Calculations on a surface Ti atom (bonded to 6 O; 1.4 Å below the surface's top heavy atom; one of 6 alike) of clean anatase-TiO2(101) slab with HSE06 ΔSCF on r2SCAN+rVV10 geometries (remark: less sure for a transition metal in a compound) yield a core-level Ti 2p3/2 binding-energy shift (relative to the substrate's own line) of 0.00 eV.

With r2SCAN ΔSCF on r2SCAN+rVV10 geometries, we obtain for a Ti atom (bonded to 4 Cl, and to O of the surface) of intact adsorbed TiCl4 on amorphous HfO2 bearing 6.7 OH groups per square nanometer (surface coverage 0.84 nm⁻²) (remark: not checked against measurements; one small patch, and a learned potential made the glass; a bond of the surface opens; less sure for a transition metal in a compound) a core-level Ti 2p3/2 binding-energy shift (relative to Ti bonded to 4 Cl in gaseous TiCl4) of -2.92 eV, an initial-state part of the Ti 2p3/2 shift (relative to Ti bonded to 4 Cl in gaseous TiCl4) of -1.81 eV and a final-state (screening) part of the Ti 2p3/2 shift (relative to Ti bonded to 4 Cl in gaseous TiCl4) of -1.11 eV.

Calculations on a surface Ti atom (bonded to 8 Si, and to Cl of the adsorbate; level with the adsorbate-free surface's top heavy atom; one of 3 alike) beside intact adsorbed Si2Cl6 on TiSi2(001) (Strukturbericht C54, clean surface) (surface coverage 0.64 nm⁻²) with r2SCAN ΔSCF on r2SCAN+rVV10 geometries (remark: its lab check passed, but had no case like this; the thin slab distorts; the surface is metastable, as it has a lower form; partly dissociated, with a bond stretched by over 18%; at best metastable, as a reacted form is lower; a bond of the surface opens) yield a core-level Ti 2p3/2 binding-energy shift (relative to the substrate's own line) of 0.59 eV, an initial-state part of the Ti 2p3/2 shift (relative to the substrate's own line) of 0.98 eV and a final-state (screening) part of the Ti 2p3/2 shift (relative to the substrate's own line) of -0.39 eV.

With RPBE ΔSCF on r2SCAN+rVV10 geometries, we obtain for a surface Ti atom (bonded to 5 N, and to O of the adsorbate; 0.1 Å below the adsorbate-free surface's top heavy atom; one of 4 alike) beside intact adsorbed W(CO)6 on bare, unpassivated (100) TiN (surface coverage 0.86 nm⁻²) (remark: its lab check passed, but had no case like this) a core-level Ti 2p3/2 binding-energy shift (relative to the substrate's own line) of 0.17 eV.

Calculations on a Ti atom (bonded to 2 Cl and 10 C) of gaseous dichlorobis(cyclopentadienyl)titanium (TiCp2Cl2) (single molecule in vacuum) with r2SCAN ΔSCF on r2SCAN+rVV10 geometries (remark: less sure for a transition metal in a compound) yield a core-level Ti 2p3/2 binding-energy shift (relative to Ti bonded to 4 Cl in gaseous TiCl4) of -2.55 eV, an initial-state part of the Ti 2p3/2 shift (relative to Ti bonded to 4 Cl in gaseous TiCl4) of -1.68 eV and a final-state (screening) part of the Ti 2p3/2 shift (relative to Ti bonded to 4 Cl in gaseous TiCl4) of -0.87 eV.

Calculations on a Ti atom (in Cl3Ti; bonded to 3 Cl, and to 2 O of the surface) of reacted TiCl4 (split into Cl3Ti (on Al and O) and Cl (on Al)) on bare a-Al2O3 (surface coverage 0.90 nm⁻²) with r2SCAN ΔSCF on r2SCAN+rVV10 geometries (remark: not checked against measurements; one small patch, and a learned potential made the glass; other products may be lower; less sure, as electrons probably drifted into a level that the hole pulls down; less sure for a transition metal in a compound) yield a core-level Ti 2p3/2 binding-energy shift (relative to Ti bonded to 4 Cl in gaseous TiCl4) of -0.75 eV and a final-state (screening) part of the Ti 2p3/2 shift (relative to Ti bonded to 4 Cl in gaseous TiCl4) of -1.15 eV.

Calculations on a Ti atom (bonded to 4 O) of gaseous tetramethoxotitanium (Ti(OMe)4) (single molecule in vacuum) with RPBE ΔSCF on r2SCAN+rVV10 geometries (remark: less sure for a transition metal in a compound) yield a core-level Ti 2p3/2 binding-energy shift (relative to Ti bonded to 4 Cl in gaseous TiCl4) of -2.22 eV.

Calculations on a Ti atom (bonded to 4 N) of gaseous tetrakis(ethylmethylamido)titanium (Ti(NEtMe)4) (single molecule in vacuum) with HSE06 ΔSCF on r2SCAN+rVV10 geometries (remark: less sure for a transition metal in a compound) yield a core-level Ti 2p3/2 binding-energy shift (relative to Ti bonded to 4 Cl in gaseous TiCl4) of -4.50 eV.

With r2SCAN ΔSCF on r2SCAN+rVV10 geometries, we obtain for a Ti atom (in C6H18N3Ti; bonded to 3 N, and to N of the surface) of the adsorbed product of the step N-H* + Ti(NMe2)4 → N-Ti(NMe2)3* + HNMe2 on β-Si3N4(0001) surface with 6.0 NH2 and 6.0 NH groups per nm² (surface coverage 0.67 nm⁻²) (remark: not checked against measurements; the product may have lower forms; less sure, as electrons probably drifted into a level that the hole pulls down; less sure for a transition metal in a compound) a core-level Ti 2p3/2 binding-energy shift (relative to Ti bonded to 4 N in gaseous Ti(NMe2)4) of -0.58 eV and a final-state (screening) part of the Ti 2p3/2 shift (relative to Ti bonded to 4 N in gaseous Ti(NMe2)4) of -0.85 eV.

Calculations on a Ti atom (bonded to 4 Cl, and to Rh of the surface) of intact adsorbed TiCl4 on clean Rh(111) (surface coverage 1.01 nm⁻²) with PBEsol ΔSCF on r2SCAN+rVV10 geometries (remark: not checked against measurements; less sure for a transition metal in a compound) yield a core-level Ti 2p3/2 binding-energy shift (relative to Ti bonded to 4 Cl in gaseous TiCl4, after adding the adsorbate-free surface's work function) of -4.47 eV.

Calculations on a Ti atom (bonded to 4 O, and to O of the surface) of intact adsorbed Ti(OEt)4 on α-cristobalite SiO2(101) with 4.9 single silanols per nm² (coverage 0.61 per nm²) with HSE06 ΔSCF on r2SCAN+rVV10 geometries (remark: not checked against measurements; less sure for a transition metal in a compound) yield a core-level Ti 2p3/2 binding-energy shift (relative to Ti bonded to 4 O in gaseous Ti(OEt)4) of 0.15 eV.

Calculations on a Ti atom (in I3Ti; bonded to 3 I, and to 3 Ru of the surface) of reacted TiI4 (split into I3Ti (on Ru) and I (on Ru)) on clean Ru(0001) (surface coverage 0.99 nm⁻²) with PBEsol ΔSCF on r2SCAN+rVV10 geometries (remark: not checked against measurements; other products may be lower; less sure for a transition metal in a compound) yield a core-level Ti 2p3/2 binding-energy shift (relative to Ti bonded to 4 I in gaseous titanium tetraiodide, after adding the adsorbate-free surface's work function) of -3.54 eV.